Formula, Space group, System, Theory, Magnetization M [Bohr magnetons per atom]
FeIr3Ga2 (101) surface, "P4/mmm, tetragonal", 8.5 Å slab, GGA-PBEsol, 0.63